DFT results

Compound & Case & Method & Unit cell dimension a [Å] & b-axis length [Å] & Nearest-neighbor distance averaged over all atoms [Å] & Vertical distance between the top and bottom atoms [Å] \\
\hline
CoNi2Al2 & (10-11) film, about 9 Å thick (on the ordered crystal's own axes) & DFT-PBEsol & 2.634 & 19.41 & 2.328 & 7.485 \\